First-principles data

Crystal  Space group  Case  Theory  Superconducting critical temperature Tc with 0.05 added electrons per atom in r2SCAN [K]  r2SCAN superconducting transition temperature from anisotropic theory with 0.05 added electrons per atom [K]  λ (r2SCAN, electron doping of 0.05 e/atom)  α²F-weighted log-average phonon energy from r2SCAN with 0.05 excess electrons per atom [meV]
CuCd2AlSe4  I-42m  carriers: electrons, per-atom: 0.05  r2SCAN  0.0  0.0  0.32  9.1
rhombohedral BBr3Mo8S16  R32  carriers: electrons, per-atom: 0.05  r2SCAN  30.2  28.0  2.61  12.4
monoclinic tellurium dioxide  P21/c  carriers: electrons, per-atom: 0.05  r2SCAN  12.3  12.6  1.40  9.3
Sn2Sb2Se5  P-3m1  carriers: electrons, per-atom: 0.05  r2SCAN  3.3  3.5  0.78  6.8
NaTlMg6S8  Fm-3m  carriers: electrons, per-atom: 0.05  r2SCAN  4.5  4.5  0.61  16.5
4H-SnS2  P63mc  carriers: electrons, per-atom: 0.05  r2SCAN  7.5  7.4  0.68  21.4
monoclinic Ca3MgTa2N6 (calcium magnesium tantalum nitride)  C2/m  carriers: electrons, per-atom: 0.05  r2SCAN  3.2  3.2  0.57  18.9
rhombohedral GeInSe  R-3m  carriers: electrons, per-atom: 0.05  r2SCAN  3.4  3.4  0.79  6.9
NdDyBiO4Br  P4mm  carriers: electrons, per-atom: 0.05  r2SCAN  3.1  3.1  0.62  13.4
tetragonal ordered ZnSn0.5Ge0.5P2  I-4  carriers: electrons, per-atom: 0.05  r2SCAN  5.2  5.4  0.67  16.5